Computed values

r2SCAN on HSE06 geometries predicts that the tantalum interstitial in β-silicon nitride (P63/m, #176) (charge +3, spin 1, about S6 symmetry) has a total spin-up minus spin-down population of the N atoms of 0.31 electrons, a total spin-up minus spin-down population of the Si atoms of 0.15 electrons and a total spin-up minus spin-down population of the Ta atoms of 1.54 electrons.
PBEsol on HSE06 geometries predicts that a substitutional nitrogen impurity at the oxygen site in tetragonal rutile tin dioxide (charge +2, spin 1/2, about C1 symmetry) (remark: this charge is never the stable one) has a total spin-up minus spin-down population of the N atoms of 0.71 electrons, a total spin-up minus spin-down population of the O atoms of 0.28 electrons and a total spin-up minus spin-down population of the Sn atoms of 0.01 electrons.
DD-PBE0 on HSE06 geometries predicts that the nitrogen–platinum complex (N_{Si}–Pt_{Si}) in c-silicon (charge 0, spin 1/2, about C1 symmetry) (remark: this charge is never the stable one) has a total spin-up minus spin-down population of the N atoms of 0.02 electrons, a total spin-up minus spin-down population of the Pt atoms of 0.23 electrons and a total spin-up minus spin-down population of the Si atoms of 0.75 electrons.
HSE predicts that a substitutional titanium impurity at the silicon site in sinoite (disilicon dinitride oxide) (charge -1, spin 1/2, about C1 symmetry) has a total spin-up minus spin-down population of the N atoms of 0.07 electrons, a total spin-up minus spin-down population of the O atoms of 0.02 electrons, a total spin-up minus spin-down population of the Si atoms of 0.04 electrons and a total spin-up minus spin-down population of the Ti atoms of 0.88 electrons.
PBEsol on HSE06 geometries predicts that a substitutional nitrogen impurity at the oxygen site in cubic yttrium oxide (charge +2, spin 1/2, about C1 symmetry) has a total spin-up minus spin-down population of the N atoms of 0.65 electrons, a total spin-up minus spin-down population of the O atoms of 0.31 electrons and a total spin-up minus spin-down population of the Y atoms of 0.05 electrons.
HSE gives the nitrogen–tin complex (N_{O}–Sn_{Si}) in alpha-quartz silica (charge 0, spin 1/2, about C1 symmetry) a total spin-up minus spin-down population of the N atoms of 0.92 electrons, a total spin-up minus spin-down population of the O atoms of 0.08 electrons, a total spin-up minus spin-down population of the Si atoms of 0.01 electrons and a total spin-up minus spin-down population of the Sn atoms of 0.00 electrons.